DFT results

Q: What does DFT-r2SCAN give for a Ga atom (bonded to 4 O; 3.98 Å from the defect) at an O vacancy holding one H (charge +1; as H on metal; the missing O was bonded to 2 In and 1 Ga; nearest metals Ga at 1.9 Å, In at 2.1 Å, In at 2.7 Å, In at 3.5 Å and In at 3.6 Å) in glassy InGaZnO₄ (remark: not checked against measurements; a learned potential made the glass; without the cell's charged background, about 0.2 eV higher per unit of positive charge; with the core hole its sign may differ)?
A: The initial-state ΔBE(Ga 1s) vs. the Ga mean in the defect-free film is -0.12 eV and the initial-state Ga 1s core-level binding energy shift relative to the same atom in the defect-free structure is 0.06 eV.